1. pyrite-type GeN2 [Pa-3], Ga_{Ge} defect, substituted fraction x = 1/8: HSE06 computed largest energy gap near the Fermi level 3.536 eV, computed HOMO-LUMO gap 0.000 eV
2. CaZnGe2N4 [I-4]: PBEsol K_0 138 GPa
3. Ti6Cu4In3Pb3 [Amm2]: HSE06 V/N 18 Å3/atom
4. VTaO4 [P21/c]: HSE06 E_f -2.9 eV/atom
5. Eu2Zn4Si3Ge [Amm2]: PBEsol mass per unit volume 6.739 g/cm3, mean NN distance 2.573 angstrom, a 5.886 angstrom, unit-cell parameter b 5.890 angstrom, lattice constant c 10.27 angstrom, mean nearest-neighbour (NN) distance of silicon for a coordination number of 5 2.460 angstrom
6. ZnNi2Mo, (110)-cut slab, ca. 7 Å thick, outermost molybdenum exchanged for chromium: BEEF-vdW magnetic moment per atom 0.3 μ_B/atom
7. Hf5N2 [P-1], Ti_{Hf} defect (site 3 of 3), substituted fraction x = 1/20: PBEsol N(E) within ~0.4 eV of E_F 0.587 states/eV per atom
8. ScY3La2Te6 [P-1], neutral La_{i} defect, 36 atoms per supercell: r2SCAN+D3(BJ) N(E) within ~0.4 eV of E_F 0.663 states/eV per atom
9. AlCsH2 [Cmcm]: RS-DDH computed E_gap 1.6 eV
10. ilmenite-type calcium tin oxide, Ga_{Sn} defect, substituted fraction x = 1/8: r2SCAN net spin magnetization integrated over the cell 1 Bohr magnetons, maximum site-projected spin moment 0.121 Bohr magnetons
11. Ni3PdCo3 [I4mm], (100) surface, 6.3 Å thick layer: r2SCAN N(E) within ~0.2 eV of E_F 0.965 states/eV per atom, spin polarization near E_F -69.61 %, maximum site-projected spin moment 2.168 Bohr magnetons
12. antiperovskite MgCo3C [Pm-3m], In substituting for Mg, 12.5% In: HSE06 (remark: doubtful: the cells may be in different spin or electronic states, so their differences needn't come from the stated change) N(E) within ~0.4 eV of E_F 0.378 states/eV per atom, spin polarization near E_F -34.86 %, net spin magnetization integrated over the cell 37.21 Bohr magnetons, maximum site-projected spin moment 1.724 Bohr magnetons
13. MgCd2SSe2 [Cmc21], (010) surface, 7.3 Å film: PBEsol computed minimum direct band gap 1.849 eV
14. Ge2AlTaO6 [R3], freestanding sheet, 2-layer slab: r2SCAN+rVV10 (remark: doubtful) EA 3.1 eV
15. Ni3Si [Pm-3m], Rh substituting for Si, 1 in 8: MACE-MPA-0 (machine-learned potential) ΔE_sub 2.2 eV
16. MnPd2Te4 [I4_1/amd], Sb_{Te} defect, substituted fraction x = 1/16: HSE06 N(E) within ~0.4 eV of E_F 0.453 states/eV per atom, spin polarization near E_F -11.31 %, net spin magnetization integrated over the cell 13.19 Bohr magnetons, maximum site-projected spin moment 4.082 Bohr magnetons
17. Ga4Au2YCa [Amm2], Ti_{Ca} defect, substituted fraction x = 1/4: r2SCAN ΔE_sub 1.7 eV
18. ZnRh5W4 [P4/mmm], (110) surface, 3.9 Å thick layer: HISS (remark: doubtful: it includes the strain energy of another functional's geometry) surface energy per unit area 3.0 J/m²
19. ThTlTe2Br [P21/m], (010) surface, 8.9 Å film: r2SCAN valence band maximum below the vacuum level 5.5 eV
20. PbFCl-type NdSF, (100) surface, 3.9 Å thick layer: PBEsol maximum site-projected spin moment 2.941 Bohr magnetons
21. RhCa2 [I4/mcm], (101) surface, 11.5 Å thick layer: PBEsol surface energy per unit area 0.8 J/m²
22. Cs2K2CdP2 [R-3m]: HSE06 V/N 41 Å3/atom
23. Au6CuIn2 [P42/mnm], (100) surface, 8.8 Å film: PET-OMat-S (machine-learned potential) surface energy per unit area 0.6 J/m²
24. SnTi4C2P [P-6m2], (11-20) surface, 7.9 Å thick layer: PBEsol computed E_gap 0.0 eV
25. Zn3Pd [I4/mmm], (100) surface, 9.2 Å thick layer: optB88-vdW (remark: doubtful: it includes the strain energy of another functional's geometry) surface energy per unit area 1.3 J/m²
26. Al16Rh7Ti6 [Fm-3m], Nb_{Ti} defect, substituted fraction x = 1/6: SevenNet-0 (machine-learned potential) ΔE_sub 0.4 eV
27. BiSnSe [P3m1], In_{Bi} defect (next to 3 Bi and 3 Se), substituted fraction x = 1/8: PET-OMAD-S (machine-learned potential) (remark: doubtful: it includes the strain energy of another functional's geometry) ΔE_sub 0.0 eV
28. PtNi2Ge4 [R-3m]: PET-OMat-S (machine-learned potential) lowest zone-center optical phonon frequency (negative if imaginary) 73.38 cm-1
29. ZnTi2Sb3 [P-4m2]: r2SCAN a 3.827 angstrom, lattice constant c 8.274 angstrom
30. Zn4Mg6Sr [P-6m2], Ca_{Mg} defect (12-fold site), substituted fraction x = 1/18: optPBE-vdW N(E) within ~0.4 eV of E_F 0.410 states/eV per atom
31. RhIr2Nb [P4/mmm], Ta_{Nb} defect, 25% Ta doping: WC (remark: doubtful: the k-mesh, or the interpolation on it, may be too coarse) N(E) within ~0.4 eV of E_F 0.462 states/eV per atom
32. orthorhombic indium(II) sulfide [Pnnm], Pd_{In} defect, substituted fraction x = 1/16: PBEsol (remark: doubtful) net spin magnetization integrated over the cell 0.095 Bohr magnetons, maximum site-projected spin moment 0.033 Bohr magnetons